DFT results

r2SCAN run on CdMg₅O₆ (C2/m, No. 12) finished: calculated band gap after filling with lithium = 1.74 eV
r2SCAN run on K₃O₁₂U₄ (Im-3m, No. 229) finished: calculated band gap after filling with lithium = 1.65 eV
r2SCAN run on CaV4O9 (P4/n) finished: calculated band gap after filling with lithium = 0.55 eV
r2SCAN+U run on SrV2O5 (Pmmn) finished: calculated band gap after filling with lithium = 0.89 eV
r2SCAN+U run on Sr2NiUO6 (P21/c) finished: calculated band gap after filling with lithium = 1.75 eV